Computed values

formula  symmetry  system  functional  remark  result
N out-diffusion at the Si/Ti-terminated Ti5Si3(0001) surface  -  2.1 N nm⁻², initial state: lowest-energy site 2.15–4.3 Å deep, final state: lowest-energy site ≤ 2.15 Å deep  BEEF-vdW + harmonic transition-state theory on rescaled rev-vdW-DF2 geometries and vibrations  not checked against measurements  decadic logarithm of the 200 °C rate coefficient in s⁻¹ -21.4; decadic logarithm of the 300 °C rate coefficient in s⁻¹ -15.4; decadic logarithm of the 400 °C rate coefficient in s⁻¹ -11.1
monoclinic arsenic(III) selenide  -  nickel at an interstitial site  r2SCAN+rVV10 with HSE06 band edges  a lower state may be missing; less sure for a partly filled d or f shell; a charge may not be stable  (2+/1+) defect level above the top of the valence band 0.51 eV; (2+/1+) defect level below the bottom of the conduction band 1.49 eV; (1+/0) defect level above the top of the valence band 0.73 eV; (1+/0) defect level below the bottom of the conduction band 1.27 eV; (0/2-) defect level above the top of the valence band 1.79 eV; (0/2-) defect level below the bottom of the conduction band 0.21 eV
AuAl2  Fm-3m  Co migration by the vacancy mechanism, on Al's site, paired with a vacancy of Al  optB86b-vdW on r2SCAN geometries  the same calculation in r2SCAN missed its lab check  extrinsic diffusion activation energy (fixed vacancy concentration) 0.69 eV
the aqueous cleavage of the In-P bond of In(OH)2(H2O)-PH2 (a cluster model of InP) by acid hydrolysis with H3O⁺  -  6 further explicit waters, etchant at 1 mol/L, hydrolysis  ωB97M-V/SMD//B3LYP-D4  this method missed its lab check; no saddle was found, so a constrained structure stands in for it; includes the metal's uptake of water; the metal may hold too few waters  ΔE(TS2, In–P cleavage) relative to separated reactants -77.0 kJ mol⁻¹